Simulation summary

Q: What does PET-OMat-S (machine-learned potential) give for trigonal NiPtFe (space group P3m1)?
A: The single-crystal elastic constant C44 is 68.22 GPa, the Poisson's ratio (Hill) is 0.312, the longitudinal sound velocity vl (polycrystalline) is 4.825 km s⁻¹, the vt (polycrystal) is 2.524 km s⁻¹ and the Debye temperature (elastic) is 357.0 K.

Task: estimate the LAK result for rock-salt hafnium mononitride.
Answer: single-crystal elastic constant C44 125.4 GPa, Poisson's ratio (Hill) 0.256, longitudinal sound velocity vl (polycrystalline) 6.035 km s⁻¹, vt (polycrystal) 3.458 km s⁻¹ and Debye temperature (elastic) 503.1 K
In experiments on it, the C44 is 150 GPa (rock salt), the Poisson's ratio is 0.25 (cubic) and the Debye temperature is 421 K (calorimetric).

Q: What does PBE give for cubic Pd (palladium) (space group Fm-3m)?
A: The single-crystal elastic constant C44 is 69.88 GPa.
Experimentally, Pd (Fm-3m) has a C44 of 71.6 GPa (single crystal, 298 K).

Q: What does SevenNet-l3i5 (machine-learned potential) give for tetragonal AlSrP (space group P4/nmm)?
A: The single-crystal elastic constant C44 is 10.80 GPa, the Poisson's ratio (Hill) is 0.299, the longitudinal sound velocity vl (polycrystalline) is 4.861 km s⁻¹, the vt (polycrystal) is 2.603 km s⁻¹ and the Debye temperature (elastic) is 289.9 K.

Q: What does MACE-MPA-0 (machine-learned potential) give for rhombohedral Ni5Fe2 (space group R-3m)?
A: The single-crystal elastic constant C44 is 68.44 GPa, the Poisson's ratio (Hill) is 0.319, the longitudinal sound velocity vl (polycrystalline) is 5.874 km s⁻¹, the vt (polycrystal) is 3.027 km s⁻¹ and the Debye temperature (elastic) is 449.4 K.

Q: What does MACE-MPA-0 (machine-learned potential) give for trigonal LuYO3 (space group P3m1)?
A: The single-crystal elastic constant C44 is 83.50 GPa, the Poisson's ratio (Hill) is 0.357, the longitudinal sound velocity vl (polycrystalline) is 5.316 km s⁻¹, the vt (polycrystal) is 2.506 km s⁻¹ and the Debye temperature (elastic) is 354.6 K.

Task: estimate the SevenNet-0 (machine-learned potential) result for rhombohedral CoMgO3 (space group R-3).
Answer: single-crystal elastic constant C44 40.77 GPa, Poisson's ratio (Hill) 0.330, longitudinal sound velocity vl (polycrystalline) 6.346 km s⁻¹, vt (polycrystal) 3.196 km s⁻¹ and Debye temperature (elastic) 500.6 K

Q: What does LDA give for rhombohedral Ge2SSe (space group R-3m)?
A: The single-crystal elastic constant C44 is 76.81 GPa, the Poisson's ratio (Hill) is 0.200, the longitudinal sound velocity vl (polycrystalline) is 5.186 km s⁻¹, the vt (polycrystal) is 3.176 km s⁻¹ and the Debye temperature (elastic) is 386.2 K.